Calculated properties

Calculations on the PO(a) → O(a) + P(a) dissociation step on the Mo(110) facet with optB88-vdW//rev-vdW-DF2 (remark: not checked against measurements) yield a reaction energy at infinite separation of the adsorbed species of -1.78 eV.